Simulation summary

According to SevenNet-l3i5 (machine-learned potential), Sc3CoRuNi (I4/mmm) has a polycrystalline transverse sound velocity of 2.435 km/s and an elastic-constant Debye temperature T$_D$ of 324.2 K.
At the PET-OMat-S (machine-learned potential) level, Ga$_6$N$_2$P$_2$BiSb (P1, no. 1) shows a polycrystalline transverse sound velocity of 2.639 km/s and an elastic-constant Debye temperature T$_D$ of 321.9 K.